Calculations on AgSn3 (P-3m1, #164) (in the unit cell of AgIn3) with DFT-PBE (remark: doubtful) yield a Fermi velocity averaged over the Fermi surface of 9.244 10⁵ m/s.